Calculated properties

Q: What does hybrid DFT (HSE06) give for a native antimony interstitial (Sb(i)) in weberite Ca2O7Sb2 (remark: further charges may be stable)?
A: The (5+/3+) transition level above the valence band is 1.09 eV, the (5+/3+) transition level below the conduction band is 2.70 eV, the (3+/2+) triple donor level above the valence band is 2.99 eV, the (3+/2+) triple donor level below the conduction band is 0.80 eV, the (2+/+) double donor level above the valence band is 3.60 eV and the (2+/+) double donor level below the conduction band is 0.19 eV.

Task: estimate the DFT (r2SCAN) result for the (110) surface of Ba2SrBN3 [P4/mmm] (ending in Ba2SrBN3 over Ba2SrBN3, from the bulk band edges).
Answer: ionization potential (IP) 2.26 eV

Q: What does r2SCAN with HSE06 band edges give for hydrogen in an interstitial position (H(i)) in kyanite (Al2O5Si) [#2]?
A: The (+/-) transition level above the valence band is 4.89 eV and the (+/-) transition level below the conduction band is 2.81 eV.

Q: What does r2SCAN+rVV10 with HSE06 band edges give for the beryllium vacancy (VBe) in mercury beryllium selenide Hg4BeSe5 [#82] (remark: further charges may be stable)?
A: The (2+/0) transition level above the valence band is 0.13 eV, the (2+/0) transition level below the conduction band is 0.49 eV, the (0/2-) transition level above the valence band is 0.33 eV and the (0/2-) transition level below the conduction band is 0.29 eV.

Q: What does r2SCAN+rVV10 give for a GaH8N4Na(0 1 0) slab [#14] (terminated by 2 H (out of N6H4), with N (out of NaGaNH2), 2 H, H, NaGaH2 (out of NaGaNH2), H, N6H2 (out of N6H4), H and NaGaNH2 beneath)?
A: The shift of the outer H atoms toward the vacuum, relative to the slab midplane is -0.01 Å.

Task: estimate the r2SCAN with HSE06 band edges result for Tb on Ti's site in TiO2(B) [C2/m] (site 4i at 0.1 0 0.21, in the growth that favours it most).
Answer: formation energy (EF = Eg/2) 1.98 eV

Task: estimate the DD-RSH-CAM result for the copper vacancy (VCu) in stannite BeCu2S4Sn.
Answer: (0/-) acceptor level above the valence band 0.08 eV and (0/-) acceptor level below the conduction band 1.45 eV

Q: What does r2SCAN+rVV10 with HSE06 band edges give for a substitutional niobium impurity at the hafnium site (NbHf) in hafnium sulfide HfS2 [#194]?
A: The zero-phonon energy for hole capture at a centre of charge 0 is 1.04 eV, the reorganisation energy λ for hole capture by a centre of charge 0 is 0.34 eV, the average phonon energy ⟨ħω⟩ for hole trapping at a defect of charge 0 is 34 meV, the lower bound on the Huang–Rhys factor S for hole capture in charge state 0 is 10.2, the classical barrier for nonradiative hole capture in charge state 0 is 0.36 eV and the vertical emission energy for radiative hole capture by the 0 state is 0.70 eV.